DFT results

HSE06 hybrid DFT predicts that the point defect P_O in rhombohedral yttrium oxyfluoride has a dNN(P–Y) at q = -1 of 2.49 angstrom and an off-centre displacement of the P atom at charge -1 of 0.38 angstrom.